Task: estimate the r2SCAN+rVV10, from the optical spectrum result for ZnSiBi2 in P-4m2.
Answer: Drude plasma frequency 1.80 eV

Q: What does r²SCAN give for the (10-1) facet of monoclinic Th4B2C4O in C2/m, #12?
A: The work function Φ is 2.32 eV.

Q: What does r2SCAN+rVV10 give for hexagonal BiIn2 in P63/mmc, #194?
A: The plasma energy along the a direction is 6.40 eV, the plasma frequency along the b axis is 6.40 eV, the unscreened plasma frequency along c is 6.42 eV and the ħω_p (largest principal component) is 6.42 eV.

Q: What does r²SCAN give for monoclinic InSr2Ge in P21/m, #11?
A: The room-temperature resistivity is 91.8 μΩ-cm.

Task: estimate the r²SCAN result for tetragonal Pd4Fe3 in I4/mmm, #139.
Answer: bulk modulus B0 179 GPa

Q: What does HSE06 give for orthorhombic MgY2BaO5 in Pnma, #62?
A: The calculated bandgap is 5.04 eV.

Q: What does HSE06 give for monoclinic Mg2Ag2TeO6 in C2/m, #12?
A: The highest Γ-point phonon frequency without LO–TO splitting (HSE06) is 710 cm⁻¹, the HSE06 integrated intensity of the strongest infrared band is 1272 km/mol per formula unit, the volume-normalized sum of all IR mode intensities calculated with HSE06 is 35.16 km/mol per Å³, the HSE06 intensity of the strongest IR band as a share of the total IR intensity is 24 % and the wavenumber of the most intense infrared band calculated with HSE06 is 643 cm⁻¹.

Task: estimate the r²SCAN result for orthorhombic OsTm3 in Pnma, #62 (remark: 4f moments left out).
Answer: net magnetization 0.00 μ_B/atom